At the vdW-DF3-opt2 level, N8 Sc7 Y1 in Fm3̄m (remark: doubtful: the k-points may have missed a band edge, or a crossing of bands) shows a calculated gap between the highest occupied and lowest unoccupied levels of 0.033 eV.